Crystal; Space group; System; Method; Lowest zone-center optical phonon frequency (negative if imaginary) [cm⁻¹]
C14H14N4O6; #2; at 6 GPa; r2SCAN+D3(BJ); 55.00
Hg2SiGe2; Cm; -; PET-OMAD-S (machine-learned potential); 12.95
HgZnSSe; #160; biaxially strained by +3% in the (0001) plane; PET-MAD-S 1.6+D3(BJ) (machine-learned potential); 32.54
Au2CdTe2; #11; -; PET-OMat-S (machine-learned potential); -42.96